Computed values

At the LDA level, orthorhombic Ti₂Ni₂Ga (Cmmm) shows a density of states N(E) averaged over approximately E_F ± 0.2 eV of 0.938 states/eV per atom.

At the GFN1-xTB (tight binding) level, zincblende Si₀.₅Ge₀.₅ (+0.5% uniaxial strain parallel to [110]) shows a computed smallest valence-to-conduction band gap at the same k-point of 1.832 eV.

According to PBEsol, hexagonal vanadium digermanide (P6₂22) has an atomic volume of 14.2 Å3/atom.

At the PBEsol level, NbCoPdSi2 (I-4m2) shows a lowest zone-center optical phonon frequency (negative if imaginary) of 117.8 1/cm.

At the r²SCAN level, orthorhombic AgAl₃ (Pmmm) shows an atomic volume of 16.4 Å3/atom.

According to HSE06, GaAsSSe3 (P1) has a computed band gap of 2.13 eV.

According to r²SCAN, Cr2AlB2 (Cmmm) has a density of states N(E) averaged over approximately E_F ± 0.4 eV of 0.566 states/eV per atom and a highest zone-center phonon frequency of the computed cell of 886.4 1/cm.

At the HSE06 level, tetragonal ZnGa₂SiAs₄ (I-42m) (biaxially strained by +1% in the (100) plane) shows a c of 11.26 Å, a mass per unit volume of 4.901 g/cm3, an average nearest-neighbor distance ⟨d_NN⟩ of 2.412 Å, a shortest center-to-vertex distance in the Si coordination polyhedron of 2.376 Å, a distance from silicon to the furthest atom in its first coordination sphere of 2.376 Å and a strain perpendicular to the (100) plane of -0.863 %.